crystal & space group & system & theory & remark & result \\
\hline
Ca2La4Pd3Pt3 & I4/mmm & - & HISS & - & calculated VBM–CBM gap 0.0 eV \\
HfZrCN & Pmma & - & OFR2 & - & density of electronic states g(E) within roughly 0.2 eV on either side of the Fermi level 0.406 states/eV per atom \\
dehydroxylated pyrophyllite (Al2Si4O11) & P-1 & - & MACE-MPA-0+D3(BJ) (machine-learned potential) & - & min. optical phonon freq. at Γ (imag. as negative) 81.24 cm^-1 \\
In$_2$C$_3$N$_6$ & R32, rhombohedral & - & TPSSh & - & calculated VBM–CBM gap 2.9 eV \\
monoclinic ordered ZnS0.25Se0.25Te0.5 & Cm, #8 & -1.5% uniaxial strain along [010] & r2SCAN & without LO-TO splitting & top zone-centre optical mode 297 cm^-1 \\
SP2O6F2 & P-3 & - & r2SCAN+D3(BJ) & - & min. optical phonon freq. at Γ (imag. as negative) -238.7 cm^-1 \\
Sn$_2$NiFeNb$_2$ & I$\bar{4}$2d, tetragonal & - & LDA & doubtful: it includes the strain energy of another functional's geometry & E$_{form}$ -0.4 eV/atom \\
Pb2Ge2SeSTe2 & Pm & - & PET-MAD-S 1.6 (machine-learned potential) & - & compression modulus 20 GPa \\